{"compound": "O2Si", "space_group": "P6422, #181", "system": "-3.6% equibiaxial strain in (11-20), other strain components zero", "method": "DFT-PBEsol", "remark": "doubtful", "harmonic average of the effective mass of holes over crystal directions [m0]": 2.344}